First-principles data

Ti3CN2 (space group Immm, No. 71), (010) surface / r²SCAN (remark: on (010), N next to Ti, H to C) / r2SCAN energy of NH3 fragments coadsorbed on neighboring sites: -0.01 eV
TiTa2Nb2 (space group C2/m, No. 12), (510) surface / r²SCAN (remark: on (510), next to Nb and Ti) / r2SCAN energy of NH3 fragments coadsorbed on neighboring sites: -2.78 eV
CoTi2S4 (space group C2/m, No. 12), (201) surface / r²SCAN (remark: on (201), nearest to S and Ti) / r2SCAN energy of NH3 fragments coadsorbed on neighboring sites: 0.39 eV
rock-salt TiC, (100) surface / r²SCAN (remark: on (100), N next to Ti, H to C) / r2SCAN energy of NH3 fragments coadsorbed on neighboring sites: 0.14 eV
TiNbAl6 (space group P4/mmm, No. 123), (112) surface / r²SCAN (remark: on (112), N next to Al and Ti, H to Ti) / r2SCAN energy of NH3 fragments coadsorbed on neighboring sites: -1.72 eV
Na15Ge4 (space group I-43d, No. 220), (110) surface / r²SCAN (remark: on the first side of (110), N next to Na, H to Ge) / r2SCAN energy of NH3 fragments coadsorbed on neighboring sites: -0.66 eV
BaAu3In3 (space group Pmmn), (001) surface / r²SCAN (remark: on the Ba side of (001), N next to Ba, H to Au) / r2SCAN energy of NH3 fragments coadsorbed on neighboring sites: -0.51 eV
Cu3AsS4 (space group P-43m, No. 215), (111) surface / r²SCAN (remark: on the S side of (111), next to S) / r2SCAN energy of NH3 fragments coadsorbed on neighboring sites: 0.76 eV